Relaxed structures from a DFT study of Sb at the (10-12)[1-210] symmetric tilt grain boundary in hcp Ru

They can include metastable forms and reference structures, such as a clean host or a free molecule. Learned potentials proposed many of the starting structures, and made any amorphous part.

A periodic cell (127 Ru and 1 Sb atoms), relaxed in r2SCAN with the first 24 atoms held:
128
Lattice="5.4082 6.3328 0 -5.4082 6.3328 0 0 0 25.3881" pbc="T T T"
Ru 0 1.257 0
Ru -2.704 3.847 0
Ru 0 3.847 0
Ru 2.704 3.847 0
Ru -2.704 7.59 0
Ru 0 7.59 0
Ru 2.704 7.59 0
Ru 0 10.18 0
Ru -4.056 5.699 1.309
Ru -1.352 5.699 1.309
Ru 1.352 5.699 1.309
Ru 4.056 5.699 1.309
Ru -1.352 2.967 1.952
Ru 1.352 2.968 1.952
Ru -1.352 9.3 1.952
Ru 1.352 9.3 1.952
Ru -1.352 2.967 23.436
Ru 1.352 2.968 23.436
Ru -1.352 9.3 23.436
Ru 1.352 9.3 23.436
Ru -4.056 5.699 24.079
Ru -1.352 5.699 24.079
Ru 1.352 5.699 24.079
Ru 4.056 5.699 24.079
Ru 0 0.972 2.912
Ru -2.704 7.302 2.916
Ru 0 7.304 2.912
Ru 2.704 7.305 2.909
Ru -2.703 4.725 3.438
Ru 0.001 4.724 3.437
Ru 2.705 4.724 3.436
Ru 0.001 11.057 3.437
Ru -1.352 2.736 4.519
Ru 1.351 2.733 4.525
Ru -1.351 9.065 4.525
Ru 1.352 9.069 4.52
Ru -4.056 6.479 5.012
Ru -1.353 6.478 5.012
Ru 1.351 6.477 5.008
Ru 4.058 6.477 5.008
Ru -2.703 4.457 6.069
Ru -0.002 4.463 6.06
Ru 2.704 4.463 6.056
Ru 0.003 10.795 6.06
Ru -0.001 1.858 6.609
Ru -2.703 8.194 6.606
Ru 0.002 8.191 6.61
Ru 2.705 8.195 6.605
Ru 1.35 6.189 7.634
Ru 4.06 6.189 7.634
Ru -4.054 6.181 7.657
Ru -1.353 6.181 7.656
Ru -1.352 3.595 8.149
Ru 1.355 3.595 8.134
Ru -1.352 9.927 8.133
Ru 1.355 9.927 8.149
Ru 0.015 1.602 9.231
Ru -2.703 7.931 9.236
Ru -0.013 7.935 9.231
Ru 2.705 7.918 9.226
Ru 2.705 5.349 9.703
Ru -2.702 5.349 9.769
Ru 0.006 5.353 9.751
Ru -0.005 11.686 9.752
Ru 1.328 3.328 10.701
Ru -1.348 3.369 10.739
Ru -1.326 9.661 10.701
Ru 1.349 9.702 10.738
Ru 1.328 7.046 11.291
Ru 4.084 7.046 11.291
Ru -4.064 6.947 11.379
Ru -1.341 6.948 11.379
Ru 0.006 2.466 12.694
Ru -0.018 5.035 12.69
Ru -2.701 5.067 12.693
Sb 2.706 5.1 12.694
Ru -2.703 8.799 12.694
Ru 0 8.799 12.694
Ru 2.705 8.817 12.694
Ru 0.021 11.368 12.69
Ru -4.066 6.945 14.009
Ru -1.34 6.947 14.009
Ru 1.327 7.043 14.094
Ru 4.085 7.045 14.095
Ru -1.347 3.37 14.649
Ru 1.351 9.703 14.65
Ru 1.329 3.329 14.687
Ru -1.325 9.66 14.687
Ru -2.702 5.349 15.621
Ru 0.007 5.353 15.638
Ru -0.005 11.686 15.638
Ru 2.706 5.348 15.686
Ru -2.703 7.932 16.15
Ru 0.015 1.601 16.156
Ru -0.012 7.935 16.155
Ru 2.705 7.919 16.16
Ru -1.353 3.595 17.239
Ru 1.354 9.927 17.239
Ru 1.354 3.594 17.254
Ru -1.352 9.927 17.255
Ru -4.054 6.183 17.732
Ru -1.353 6.182 17.732
Ru 1.35 6.19 17.753
Ru 4.06 6.19 17.754
Ru 0 1.858 18.78
Ru -2.703 8.193 18.781
Ru 0.002 8.191 18.779
Ru 2.705 8.195 18.784
Ru -2.703 4.456 19.318
Ru -0.002 4.463 19.326
Ru 2.705 4.464 19.331
Ru 0.003 10.796 19.327
Ru -4.055 6.478 20.376
Ru -1.352 6.478 20.376
Ru 1.351 6.476 20.38
Ru 4.057 6.476 20.38
Ru -1.351 2.736 20.868
Ru 1.352 2.733 20.862
Ru -1.35 9.066 20.863
Ru 1.353 9.069 20.868
Ru -2.703 4.725 21.95
Ru 0.001 4.724 21.951
Ru 2.705 4.724 21.953
Ru 0.001 11.058 21.951
Ru 0 0.972 22.474
Ru -2.704 7.303 22.471
Ru 0 7.304 22.475
Ru 2.704 7.306 22.478

A periodic cell (127 Ru and 1 Sb atoms), relaxed in r2SCAN with the first 24 atoms held:
128
Lattice="5.4082 6.3328 0 -5.4082 6.3328 0 0 0 25.3881" pbc="T T T"
Ru 0 1.257 0
Ru -2.704 3.847 0
Ru 0 3.847 0
Ru 2.704 3.847 0
Ru -2.704 7.59 0
Ru 0 7.59 0
Ru 2.704 7.59 0
Ru 0 10.18 0
Ru -4.056 5.699 1.309
Ru -1.352 5.699 1.309
Ru 1.352 5.699 1.309
Ru 4.056 5.699 1.309
Ru -1.352 2.967 1.952
Ru 1.352 2.968 1.952
Ru -1.352 9.3 1.952
Ru 1.352 9.3 1.952
Ru -1.352 2.967 23.436
Ru 1.352 2.968 23.436
Ru -1.352 9.3 23.436
Ru 1.352 9.3 23.436
Ru -4.056 5.699 24.079
Ru -1.352 5.699 24.079
Ru 1.352 5.699 24.079
Ru 4.056 5.699 24.079
Ru 0.002 0.974 2.91
Ru -2.704 7.307 2.911
Ru -0.001 7.306 2.91
Ru 2.705 7.302 2.92
Ru -0.002 4.726 3.437
Ru 2.705 4.724 3.443
Ru 0.004 11.059 3.437
Ru -2.703 4.717 3.453
Ru -1.352 2.732 4.525
Ru 1.353 2.737 4.522
Ru -1.353 9.069 4.522
Ru 1.353 9.064 4.526
Ru -4.057 6.48 5.014
Ru -1.35 6.48 5.014
Ru 1.35 6.477 5.003
Ru 4.059 6.477 5.003
Ru -2.703 4.466 6.07
Ru -0.001 4.464 6.062
Ru 2.705 4.469 6.064
Ru 0.002 10.797 6.063
Ru 0.012 1.885 6.616
Ru -2.703 8.199 6.616
Ru -0.01 8.217 6.616
Ru 2.706 8.185 6.619
Ru 1.326 6.209 7.61
Ru 4.085 6.208 7.61
Ru -4.051 6.19 7.665
Ru -1.354 6.189 7.664
Ru 1.332 3.554 8.126
Ru -1.328 9.887 8.126
Ru -1.336 3.612 8.157
Ru 1.34 9.945 8.156
Ru 2.706 7.998 9.22
Ru 0.001 1.592 9.26
Ru -2.702 7.938 9.258
Ru 0.002 7.925 9.259
Ru -2.702 5.349 9.783
Ru -0.065 5.358 9.78
Sb 2.706 5.361 9.788
Ru 0.068 11.69 9.781
Ru -1.349 3.344 10.756
Ru 1.328 3.33 10.779
Ru -1.326 9.663 10.78
Ru 1.352 9.676 10.755
Ru -4.062 6.952 11.411
Ru -1.341 6.953 11.41
Ru 1.31 6.983 11.431
Ru 4.103 6.985 11.43
Ru -0.005 2.472 12.719
Ru -2.701 5.073 12.706
Ru -0.001 5.057 12.736
Ru -2.702 8.797 12.715
Ru 0.012 8.805 12.719
Ru 2.706 8.807 12.706
Ru 0.006 11.391 12.737
Ru 2.707 5.038 12.87
Ru -4.053 6.953 14.031
Ru -1.351 6.953 14.031
Ru 1.347 6.965 14.046
Ru 4.065 6.966 14.047
Ru -1.353 3.349 14.669
Ru 1.358 3.345 14.67
Ru -1.354 9.677 14.671
Ru 1.357 9.682 14.669
Ru -2.702 5.348 15.633
Ru 0 5.343 15.635
Ru 2.706 5.341 15.624
Ru 0.003 11.676 15.634
Ru -0.002 1.592 16.163
Ru -2.703 7.925 16.158
Ru 0.005 7.924 16.162
Ru 2.705 7.93 16.163
Ru -1.35 3.588 17.243
Ru 1.352 3.586 17.241
Ru -1.35 9.919 17.242
Ru 1.352 9.921 17.243
Ru -4.055 6.179 17.734
Ru -1.351 6.179 17.734
Ru 1.353 6.178 17.736
Ru 4.058 6.178 17.736
Ru 0.002 1.859 18.787
Ru -2.703 8.191 18.784
Ru 0.001 8.192 18.787
Ru 2.705 8.19 18.785
Ru -2.704 4.458 19.325
Ru 0.001 4.458 19.324
Ru 2.705 4.46 19.324
Ru 0 10.791 19.324
Ru -4.056 6.471 20.373
Ru -1.351 6.471 20.373
Ru 1.353 6.471 20.373
Ru 4.057 6.471 20.373
Ru -1.352 2.731 20.865
Ru 1.353 2.731 20.865
Ru -1.352 9.063 20.865
Ru 1.353 9.064 20.865
Ru -2.703 4.722 21.951
Ru 0.001 4.723 21.952
Ru 2.705 4.723 21.951
Ru 0 11.056 21.951
Ru 0.001 0.971 22.473
Ru -2.704 7.304 22.473
Ru 0 7.304 22.473
Ru 2.704 7.304 22.474

A periodic cell (127 Ru and 1 Sb atoms), relaxed in r2SCAN with the first 24 atoms held:
128
Lattice="5.4082 6.3328 0 -5.4082 6.3328 0 0 0 25.3881" pbc="T T T"
Ru 0 1.257 0
Ru -2.704 3.847 0
Ru 0 3.847 0
Ru 2.704 3.847 0
Ru -2.704 7.59 0
Ru 0 7.59 0
Ru 2.704 7.59 0
Ru 0 10.18 0
Ru -4.056 5.699 1.309
Ru -1.352 5.699 1.309
Ru 1.352 5.699 1.309
Ru 4.056 5.699 1.309
Ru -1.352 2.967 1.952
Ru 1.352 2.968 1.952
Ru -1.352 9.3 1.952
Ru 1.352 9.3 1.952
Ru -1.352 2.967 23.436
Ru 1.352 2.968 23.436
Ru -1.352 9.3 23.436
Ru 1.352 9.3 23.436
Ru -4.056 5.699 24.079
Ru -1.352 5.699 24.079
Ru 1.352 5.699 24.079
Ru 4.056 5.699 24.079
Ru 0.001 0.975 2.911
Ru -2.703 7.307 2.918
Ru -0.001 7.307 2.918
Ru 2.704 7.307 2.91
Ru -2.702 4.729 3.437
Ru -0.001 4.729 3.436
Ru 2.703 4.727 3.435
Ru 0.002 11.06 3.435
Ru -1.352 2.73 4.532
Ru 1.348 2.736 4.522
Ru -1.352 9.063 4.522
Ru 1.355 9.069 4.522
Ru -4.056 6.475 5.016
Ru -1.352 6.473 5.02
Ru 1.353 6.475 5.016
Ru 4.057 6.48 5.015
Ru 2.693 4.473 6.045
Ru 0.012 10.806 6.045
Ru -2.707 4.461 6.065
Ru 0.004 4.46 6.064
Ru 0.001 1.864 6.612
Ru -2.703 8.202 6.604
Ru 0.001 8.202 6.603
Ru 2.705 8.197 6.612
Ru -4.039 6.194 7.653
Ru -1.351 6.188 7.669
Ru 1.335 6.195 7.652
Ru 4.058 6.182 7.659
Ru 1.358 3.597 8.148
Ru -1.35 9.946 8.078
Ru 1.35 9.93 8.148
Ru -1.35 3.596 8.158
Ru 0.005 1.619 9.248
Ru -2.74 7.894 9.218
Ru 0.039 7.895 9.218
Ru 2.703 7.952 9.248
Ru 2.674 5.403 9.727
Ru 0.032 11.736 9.728
Ru -2.704 5.344 9.77
Ru 0.003 5.344 9.77
Ru 1.305 3.347 10.737
Sb -1.351 9.729 10.735
Ru 1.4 9.68 10.738
Ru -1.351 3.346 10.755
Ru -4.059 6.932 11.407
Ru -1.349 6.857 11.419
Ru 1.362 6.934 11.407
Ru 4.059 6.933 11.411
Ru 0.014 2.464 12.709
Ru -2.704 5.043 12.742
Ru 0.007 5.043 12.741
Ru -2.727 8.789 12.728
Ru 0.028 8.788 12.728
Ru 2.696 8.797 12.71
Ru 2.689 5.104 12.829
Ru 0.022 11.436 12.829
Ru -4.049 6.974 14.03
Ru -1.35 6.967 14.016
Ru 1.35 6.974 14.03
Ru 4.058 6.982 14.041
Ru -1.35 3.349 14.658
Ru 1.349 3.347 14.676
Ru -1.35 9.67 14.666
Ru 1.36 9.68 14.676
Ru -2.701 5.342 15.634
Ru 0 5.343 15.634
Ru 2.708 5.342 15.635
Ru -0.001 11.675 15.635
Ru 0.002 1.596 16.168
Ru -2.701 7.926 16.162
Ru 0.001 7.926 16.162
Ru 2.706 7.928 16.168
Ru -1.351 3.591 17.237
Ru 1.353 3.592 17.245
Ru -1.351 9.921 17.238
Ru 1.353 9.925 17.245
Ru -4.054 6.182 17.736
Ru -1.351 6.181 17.733
Ru 1.353 6.181 17.736
Ru 4.058 6.182 17.737
Ru 0.002 1.86 18.787
Ru -2.701 8.194 18.786
Ru 0.001 8.194 18.786
Ru 2.706 8.193 18.788
Ru -2.703 4.46 19.325
Ru 0.001 4.46 19.325
Ru 2.706 4.46 19.325
Ru 0 10.793 19.325
Ru -4.055 6.472 20.373
Ru -1.351 6.472 20.372
Ru 1.353 6.472 20.373
Ru 4.057 6.472 20.374
Ru -1.351 2.731 20.865
Ru 1.353 2.732 20.865
Ru -1.351 9.065 20.866
Ru 1.353 9.065 20.865
Ru -2.703 4.723 21.951
Ru 0.001 4.723 21.951
Ru 2.705 4.724 21.952
Ru 0.001 11.057 21.951
Ru 0.001 0.972 22.474
Ru -2.703 7.305 22.475
Ru 0 7.305 22.475
Ru 2.704 7.305 22.474

A periodic cell (127 Ru and 1 Sb atoms), relaxed in r2SCAN with the first 24 atoms held:
128
Lattice="5.4082 6.3328 0 -5.4082 6.3328 0 0 0 25.3881" pbc="T T T"
Ru 0 1.257 0
Ru -2.704 3.847 0
Ru 0 3.847 0
Ru 2.704 3.847 0
Ru -2.704 7.59 0
Ru 0 7.59 0
Ru 2.704 7.59 0
Ru 0 10.18 0
Ru -4.056 5.699 1.309
Ru -1.352 5.699 1.309
Ru 1.352 5.699 1.309
Ru 4.056 5.699 1.309
Ru -1.352 2.967 1.952
Ru 1.352 2.968 1.952
Ru -1.352 9.3 1.952
Ru 1.352 9.3 1.952
Ru -1.352 2.967 23.436
Ru 1.352 2.968 23.436
Ru -1.352 9.3 23.436
Ru 1.352 9.3 23.436
Ru -4.056 5.699 24.079
Ru -1.352 5.699 24.079
Ru 1.352 5.699 24.079
Ru 4.056 5.699 24.079
Ru 0.001 0.977 2.911
Ru -2.705 7.308 2.912
Ru 0.001 7.308 2.912
Ru 2.704 7.309 2.912
Ru -2.703 4.73 3.437
Ru 0 4.73 3.438
Ru 2.705 4.73 3.436
Ru 0 11.063 3.437
Ru -1.352 2.739 4.525
Ru 1.351 2.741 4.522
Ru -1.352 9.071 4.526
Ru 1.353 9.074 4.522
Ru -4.058 6.485 5.011
Ru -1.352 6.482 5.012
Ru 1.354 6.486 5.011
Ru 4.056 6.477 5.022
Ru -2.701 4.473 6.062
Ru -0.002 4.472 6.062
Ru 2.704 4.468 6.063
Ru 0.001 10.801 6.063
Ru 0.001 1.869 6.608
Ru -2.703 8.204 6.601
Ru 0 8.205 6.601
Ru 2.706 8.202 6.608
Ru -4.058 6.198 7.644
Ru -1.351 6.194 7.646
Ru 1.356 6.198 7.644
Ru 4.057 6.195 7.662
Ru -1.351 3.603 8.161
Ru 1.346 3.617 8.158
Ru -1.35 9.937 8.157
Ru 1.361 9.95 8.157
Ru 0 1.613 9.246
Ru 2.706 7.947 9.246
Ru -2.716 7.976 9.204
Ru 0.015 7.976 9.205
Ru -2.731 5.319 9.713
Ru 0.029 5.32 9.713
Ru 2.687 5.366 9.75
Ru 0.021 11.7 9.75
Ru 1.346 3.353 10.745
Ru 1.359 9.684 10.744
Ru -1.351 9.755 10.734
Ru -1.35 3.353 10.758
Ru -4.113 6.944 11.395
Sb -1.351 6.869 11.389
Ru 1.413 6.945 11.396
Ru 4.058 6.937 11.4
Ru 0.018 2.443 12.705
Ru 2.717 5.071 12.722
Ru -2.731 8.808 12.703
Ru 0.031 8.807 12.703
Ru 2.69 8.776 12.705
Ru -0.007 11.403 12.723
Ru -2.747 4.978 12.828
Ru 0.049 4.978 12.826
Ru -4.053 6.955 14.03
Ru 1.353 6.956 14.03
Ru 4.058 6.954 14.028
Ru -1.35 7.007 14.114
Ru -1.35 3.347 14.648
Ru 1.348 3.352 14.662
Ru -1.35 9.655 14.655
Ru 1.36 9.684 14.662
Ru -2.702 5.337 15.632
Ru 0 5.337 15.632
Ru 2.71 5.335 15.626
Ru -0.002 11.667 15.627
Ru 0.006 1.583 16.156
Ru -2.707 7.926 16.176
Ru 0.006 7.925 16.176
Ru 2.701 7.916 16.156
Ru -1.351 3.581 17.229
Ru 1.352 3.58 17.234
Ru -1.351 9.923 17.243
Ru 1.353 9.912 17.234
Ru -4.059 6.176 17.734
Ru -1.351 6.175 17.739
Ru 1.357 6.177 17.735
Ru 4.057 6.171 17.724
Ru -0.001 1.857 18.783
Ru -2.705 8.188 18.788
Ru 0.003 8.189 18.788
Ru 2.707 8.19 18.782
Ru -2.702 4.457 19.318
Ru -0.001 4.457 19.319
Ru 2.704 4.456 19.323
Ru 0.001 10.789 19.323
Ru -4.055 6.469 20.371
Ru -1.351 6.469 20.373
Ru 1.353 6.469 20.371
Ru 4.057 6.473 20.374
Ru -1.352 2.727 20.862
Ru 1.353 2.729 20.863
Ru -1.351 9.063 20.867
Ru 1.352 9.062 20.863
Ru -2.704 4.722 21.949
Ru 0.001 4.722 21.949
Ru 2.705 4.721 21.95
Ru 0.001 11.054 21.95
Ru 0 0.971 22.473
Ru -2.704 7.303 22.472
Ru 0 7.303 22.472
Ru 2.705 7.304 22.474

A periodic cell (127 Ru and 1 Sb atoms), relaxed in r2SCAN with the first 24 atoms held:
128
Lattice="5.4082 6.3328 0 -5.4082 6.3328 0 0 0 25.3881" pbc="T T T"
Ru 0 1.257 0
Ru -2.704 3.847 0
Ru 0 3.847 0
Ru 2.704 3.847 0
Ru -2.704 7.59 0
Ru 0 7.59 0
Ru 2.704 7.59 0
Ru 0 10.18 0
Ru -4.056 5.699 1.309
Ru -1.352 5.699 1.309
Ru 1.352 5.699 1.309
Ru 4.056 5.699 1.309
Ru -1.352 2.967 1.952
Ru 1.352 2.968 1.952
Ru -1.352 9.3 1.952
Ru 1.352 9.3 1.952
Ru -1.352 2.967 23.436
Ru 1.352 2.968 23.436
Ru -1.352 9.3 23.436
Ru 1.352 9.3 23.436
Ru -4.056 5.699 24.079
Ru -1.352 5.699 24.079
Ru 1.352 5.699 24.079
Ru 4.056 5.699 24.079
Ru -0.002 0.976 2.909
Ru -2.704 7.303 2.915
Ru 0.003 7.308 2.909
Ru 2.705 7.3 2.926
Ru -2.704 4.727 3.44
Ru 0.001 4.723 3.447
Ru 2.705 4.729 3.442
Ru 0 11.056 3.447
Ru -1.352 2.737 4.524
Ru 1.348 2.748 4.519
Ru -1.348 9.081 4.518
Ru 1.351 9.07 4.524
Ru -4.057 6.492 5.008
Ru -1.351 6.492 5.008
Ru 1.353 6.485 5.018
Ru 4.055 6.485 5.019
Ru -2.704 4.478 6.074
Ru -0.019 4.482 6.065
Ru 2.705 4.46 6.073
Ru 0.019 10.815 6.065
Ru 0.002 1.879 6.613
Ru -2.703 8.221 6.569
Ru -0.002 8.213 6.614
Ru 2.705 8.209 6.618
Ru -4.09 6.16 7.64
Ru -1.317 6.16 7.641
Ru 1.35 6.215 7.664
Ru 4.06 6.214 7.664
Ru 1.329 3.656 8.132
Ru -1.327 9.988 8.133
Ru -1.354 3.598 8.166
Ru 1.357 9.93 8.166
Ru -0.048 1.598 9.249
Sb -2.703 7.925 9.293
Ru 0.049 7.931 9.25
Ru 2.705 7.942 9.266
Ru -2.704 5.291 9.828
Ru -0.005 5.367 9.766
Ru 2.705 5.375 9.76
Ru 0.008 11.701 9.765
Ru -1.331 3.344 10.76
Ru 1.341 3.424 10.796
Ru 1.333 9.676 10.761
Ru -1.34 9.759 10.797
Ru 1.349 6.935 11.406
Ru 4.063 6.934 11.406
Ru -4.098 6.908 11.469
Ru -1.305 6.908 11.469
Ru 0 2.455 12.715
Ru 0.012 5.031 12.731
Ru -2.702 5.057 12.694
Ru -2.702 8.779 12.705
Ru 0.005 8.788 12.716
Ru 2.706 8.791 12.704
Ru -0.007 11.364 12.733
Ru 2.707 5.024 12.755
Ru 1.355 6.947 14.033
Ru 4.057 6.947 14.032
Ru -4.054 6.938 14.053
Ru -1.35 6.938 14.053
Ru -1.351 3.329 14.664
Ru 1.359 3.327 14.663
Ru -1.357 9.66 14.664
Ru 1.355 9.662 14.665
Ru -2.703 5.325 15.639
Ru 0.003 5.324 15.631
Ru 2.705 5.328 15.626
Ru 0 11.657 15.63
Ru -0.003 1.578 16.155
Ru -2.703 7.906 16.158
Ru 0.005 7.911 16.155
Ru 2.706 7.913 16.157
Ru -1.351 3.575 17.243
Ru 1.353 3.575 17.241
Ru -1.351 9.907 17.241
Ru 1.352 9.907 17.244
Ru -4.056 6.166 17.734
Ru -1.351 6.167 17.735
Ru 1.354 6.167 17.734
Ru 4.057 6.166 17.734
Ru 0.002 1.847 18.782
Ru -2.703 8.179 18.782
Ru 0.001 8.18 18.783
Ru 2.705 8.18 18.783
Ru -2.703 4.45 19.323
Ru 0.002 4.449 19.322
Ru 2.705 4.45 19.322
Ru 0 10.781 19.323
Ru -4.055 6.464 20.373
Ru -1.352 6.464 20.373
Ru 1.353 6.463 20.372
Ru 4.057 6.463 20.372
Ru -1.352 2.724 20.864
Ru 1.353 2.724 20.864
Ru -1.351 9.057 20.864
Ru 1.353 9.057 20.864
Ru -2.703 4.717 21.95
Ru 0.001 4.718 21.951
Ru 2.705 4.718 21.95
Ru 0.001 11.051 21.951
Ru 0.001 0.968 22.471
Ru -2.704 7.301 22.474
Ru 0 7.301 22.471
Ru 2.704 7.301 22.473

A periodic cell (127 Ru and 1 Sb atoms), relaxed in r2SCAN with the first 24 atoms held:
128
Lattice="5.4082 6.3328 0 -5.4082 6.3328 0 0 0 25.3881" pbc="T T T"
Ru 0 1.257 0
Ru -2.704 3.847 0
Ru 0 3.847 0
Ru 2.704 3.847 0
Ru -2.704 7.59 0
Ru 0 7.59 0
Ru 2.704 7.59 0
Ru 0 10.18 0
Ru -4.056 5.699 1.309
Ru -1.352 5.699 1.309
Ru 1.352 5.699 1.309
Ru 4.056 5.699 1.309
Ru -1.352 2.967 1.952
Ru 1.352 2.968 1.952
Ru -1.352 9.3 1.952
Ru 1.352 9.3 1.952
Ru -1.352 2.967 23.436
Ru 1.352 2.968 23.436
Ru -1.352 9.3 23.436
Ru 1.352 9.3 23.436
Ru -4.056 5.699 24.079
Ru -1.352 5.699 24.079
Ru 1.352 5.699 24.079
Ru 4.056 5.699 24.079
Ru 0 0.972 2.915
Ru -2.704 7.304 2.915
Ru 0 7.304 2.916
Ru 2.705 7.305 2.914
Ru -2.704 4.724 3.44
Ru 0.001 4.725 3.44
Ru 2.705 4.725 3.441
Ru 0 11.057 3.44
Ru -1.352 2.734 4.524
Ru 1.352 2.732 4.526
Ru -1.353 9.065 4.526
Ru 1.351 9.066 4.524
Ru -4.055 6.476 5.017
Ru -1.352 6.476 5.017
Ru 1.354 6.477 5.015
Ru 4.055 6.477 5.015
Ru -2.703 4.464 6.065
Ru 0 4.463 6.064
Ru 2.705 4.456 6.072
Ru 0.002 10.797 6.064
Ru -0.001 1.862 6.608
Ru -2.703 8.192 6.616
Ru 0.002 8.195 6.608
Ru 2.705 8.193 6.614
Ru -4.056 6.184 7.654
Ru -1.35 6.184 7.654
Ru 1.354 6.182 7.66
Ru 4.057 6.182 7.66
Ru -1.35 3.591 8.148
Ru 1.353 3.596 8.14
Ru -1.35 9.929 8.14
Ru 1.353 9.924 8.148
Ru 0.005 1.597 9.236
Ru -0.002 7.93 9.236
Ru 2.706 7.933 9.235
Ru -2.703 7.945 9.252
Ru 2.705 5.347 9.766
Ru -2.702 5.361 9.762
Ru -0.003 5.361 9.759
Ru 0.005 11.694 9.76
Ru -1.356 3.366 10.725
Ru 1.318 3.371 10.705
Ru -1.315 9.702 10.705
Ru 1.359 9.7 10.725
Ru -4.084 6.922 11.349
Ru -1.32 6.922 11.35
Ru 1.349 6.966 11.372
Ru 4.064 6.966 11.372
Ru -0.097 2.475 12.695
Ru 0.018 5.047 12.692
Ru -2.701 5.054 12.688
Ru 2.707 5.146 12.694
Sb -2.702 8.771 12.694
Ru 0.101 8.808 12.695
Ru 2.706 8.809 12.694
Ru -0.013 11.38 12.691
Ru -4.084 6.919 14.038
Ru -1.32 6.92 14.038
Ru 1.349 6.964 14.015
Ru 4.064 6.965 14.016
Ru -1.357 3.366 14.663
Ru 1.319 3.371 14.683
Ru -1.315 9.703 14.683
Ru 1.36 9.699 14.663
Ru 2.706 5.347 15.622
Ru -2.702 5.361 15.629
Ru -0.002 5.361 15.629
Ru 0.006 11.694 15.63
Ru -2.703 7.945 16.135
Ru 0.005 1.597 16.15
Ru -0.002 7.93 16.15
Ru 2.705 7.933 16.152
Ru -1.351 3.59 17.241
Ru 1.353 3.595 17.247
Ru -1.35 9.927 17.248
Ru 1.352 9.923 17.24
Ru -4.056 6.186 17.734
Ru -1.35 6.186 17.734
Ru 1.354 6.183 17.728
Ru 4.056 6.183 17.728
Ru -0.001 1.862 18.781
Ru -2.703 8.193 18.773
Ru 0.003 8.195 18.781
Ru 2.705 8.192 18.775
Ru -2.703 4.464 19.322
Ru 0 4.464 19.323
Ru 2.705 4.456 19.315
Ru 0.001 10.797 19.323
Ru -4.055 6.475 20.371
Ru -1.352 6.475 20.37
Ru 1.354 6.476 20.373
Ru 4.056 6.476 20.373
Ru -1.351 2.734 20.864
Ru 1.354 2.733 20.862
Ru -1.352 9.066 20.862
Ru 1.352 9.067 20.863
Ru -2.704 4.723 21.949
Ru 0.001 4.724 21.949
Ru 2.704 4.724 21.949
Ru 0.001 11.057 21.949
Ru 0 0.972 22.472
Ru -2.704 7.304 22.471
Ru 0.001 7.304 22.471
Ru 2.704 7.304 22.472

A slab (128 Ru and 1 Sb atoms), relaxed in r2SCAN with the first 24 atoms held:
129
Lattice="5.4082 6.3328 0 -5.4082 6.3328 0 0 0 37.48" pbc="T T F"
Ru -1.355 2.979 18.369
Ru 1.349 2.979 18.369
Ru -1.355 9.312 18.369
Ru 1.349 9.312 18.369
Ru -4.059 5.704 19.002
Ru -1.355 5.704 19.002
Ru 1.349 5.704 19.002
Ru 4.053 5.704 19.002
Ru -0.003 1.263 20.306
Ru -2.707 3.853 20.322
Ru -0.003 3.853 20.322
Ru 2.701 3.853 20.322
Ru -2.707 7.596 20.306
Ru -0.003 7.596 20.306
Ru 2.701 7.596 20.306
Ru -0.003 10.186 20.322
Ru -4.059 5.711 21.623
Ru -1.355 5.711 21.623
Ru 1.349 5.712 21.623
Ru 4.053 5.711 21.623
Ru -1.355 2.977 22.276
Ru 1.349 2.977 22.276
Ru -1.355 9.31 22.276
Ru 1.349 9.31 22.276
Sb 1.353 4.127 5.756
Ru -4.055 6.727 6.47
Ru -1.359 6.797 6.488
Ru 1.355 6.8 6.47
Ru 4.068 6.796 6.488
Ru -0.002 2.426 7.41
Ru -2.697 8.758 7.41
Ru 0.015 8.778 7.437
Ru 2.693 8.779 7.438
Ru -2.706 5.09 7.919
Ru -0.036 5.086 7.937
Ru 2.742 5.087 7.936
Ru 0.004 11.422 7.918
Ru -4.056 7.076 8.936
Ru 1.353 7.08 8.948
Ru -1.353 7.07 8.967
Ru 4.058 7.069 8.967
Ru -1.341 3.33 9.506
Ru 1.353 3.334 9.518
Ru -1.361 9.662 9.506
Ru 1.353 9.661 9.51
Ru -2.705 5.326 10.547
Ru 0.001 11.658 10.547
Ru -0.001 5.327 10.56
Ru 2.706 5.327 10.56
Ru 0.001 1.589 11.065
Ru -2.704 7.922 11.066
Ru 0.004 7.925 11.074
Ru 2.701 7.925 11.075
Ru -1.354 3.61 12.136
Ru 1.351 3.615 12.138
Ru -1.351 9.943 12.137
Ru 1.351 9.944 12.141
Ru -4.057 6.193 12.647
Ru -1.352 6.196 12.647
Ru 4.056 6.195 12.648
Ru 1.352 6.199 12.655
Ru -0.001 1.871 13.698
Ru -2.705 8.204 13.698
Ru -0.003 8.205 13.701
Ru 2.705 8.205 13.701
Ru -2.704 4.466 14.235
Ru -0.001 4.465 14.235
Ru 2.702 4.466 14.235
Ru -0.002 10.799 14.235
Ru -4.058 6.482 15.287
Ru -1.354 6.482 15.286
Ru 1.35 6.48 15.287
Ru 4.054 6.482 15.286
Ru -1.353 2.739 15.787
Ru 1.35 2.737 15.785
Ru -1.355 9.071 15.787
Ru 1.35 9.072 15.788
Ru -2.706 4.729 16.863
Ru -0.002 4.73 16.862
Ru 2.703 4.729 16.862
Ru -0.001 11.061 16.863
Ru -0.002 0.98 17.397
Ru -2.707 7.313 17.398
Ru -0.003 7.313 17.398
Ru 2.702 7.313 17.398
Ru -0.003 0.98 23.231
Ru -2.707 7.313 23.231
Ru -0.003 7.313 23.232
Ru 2.701 7.313 23.232
Ru -2.706 4.73 23.766
Ru -0.002 4.73 23.766
Ru 2.702 4.73 23.766
Ru -0.002 11.063 23.766
Ru -1.354 2.742 24.86
Ru 1.35 2.742 24.86
Ru -1.354 9.075 24.86
Ru 1.35 9.075 24.86
Ru -4.058 6.49 25.33
Ru -1.354 6.49 25.33
Ru 1.35 6.49 25.33
Ru 4.054 6.49 25.33
Ru -2.706 4.472 26.396
Ru -0.002 4.472 26.396
Ru 2.702 4.472 26.396
Ru -0.002 10.805 26.396
Ru -0.001 1.861 26.942
Ru -2.706 8.193 26.942
Ru -0.001 8.193 26.942
Ru 2.703 8.193 26.942
Ru -4.057 6.204 27.968
Ru -1.353 6.204 27.968
Ru 1.351 6.204 27.968
Ru 4.056 6.204 27.968
Ru -1.354 3.608 28.525
Ru 1.35 3.608 28.525
Ru -1.354 9.94 28.525
Ru 1.35 9.94 28.525
Ru -0.002 1.622 29.576
Ru -2.706 7.954 29.576
Ru -0.001 7.954 29.576
Ru 2.703 7.954 29.576
Ru -2.704 5.312 30.031
Ru 0 5.312 30.031
Ru 2.704 5.312 30.031
Ru 0 11.645 30.031
Ru -1.354 3.325 30.985
Ru 1.351 3.325 30.985
Ru -1.353 9.657 30.985
Ru 1.351 9.657 30.985
